Simulation summary

With r2SCAN, we obtain for Ti3SnN (Pm-3m) a V/N of 14.9 Å³ per atom.